Simulation summary

HSE06 predicts that MgPbSe2 (space group I-42d) has a mass per unit volume of 4.972 g/cc, an average nearest-neighbour interatomic distance of 2.684 Å, an a-axis length of 6.500 Å, a c-axis length of 12.31 Å and an average distance from the Pb site to its 4 nearest neighbors of 2.967 Å.
r2SCAN gives YTiZrIr2 (space group I-4m2) a mass per unit volume of 9.836 g/cc, an average nearest-neighbour interatomic distance of 2.728 Å, an a-axis length of 4.362 Å, a c-axis length of 10.87 Å and an average distance from the Zr site to its 4 nearest neighbors of 2.619 Å.
r2SCAN predicts that Zn2SnTe3 (space group P-3m1) has a mass per unit volume of 6.725 g/cc, an average nearest-neighbour interatomic distance of 2.931 Å, an a-axis length of 4.184 Å, a c-axis length of 10.30 Å and an average distance from the Zn site to its 6 nearest neighbors of 2.898 Å.
r2SCAN gives CuLi8 (space group I4/mmm) a mass per unit volume of 1.244 g/cc.
r2SCAN gives CaLaNi4As4 (space group P4/mmm) a mass per unit volume of 7.027 g/cc, an average nearest-neighbour interatomic distance of 2.513 Å, an a-axis length of 4.075 Å, a c-axis length of 10.15 Å and an average distance from the Ni site to its 4 nearest neighbors of 2.348 Å.
PBEsol predicts that Cr3BP (space group Cmcm) has a mass per unit volume of 6.290 g/cc, an average nearest-neighbour interatomic distance of 2.053 Å, an a-axis length of 3.060 Å, a length of lattice vector b of 9.291 Å, a c-axis length of 7.346 Å and an average distance from the B site to its 6 nearest neighbors of 2.019 Å.
r2SCAN gives Hf4InC2Bi (space group P-6m2) a mass per unit volume of 12.39 g/cc, an average nearest-neighbour interatomic distance of 2.487 Å, an a-axis length of 3.368 Å, a c-axis length of 14.48 Å and an average distance from the Bi site to its 12 nearest neighbors of 3.229 Å.
In the lab, Si (α) shows a density of 2.33 g/cm³ (298 K). PBEsol gives Si (space group I4/mmm) a mass per unit volume of 3.295 g/cc, an average nearest-neighbour interatomic distance of 2.579 Å, an a-axis length of 3.313 Å, a c-axis length of 2.579 Å and an average distance from the Si site to its 14 nearest neighbors of 2.843 Å.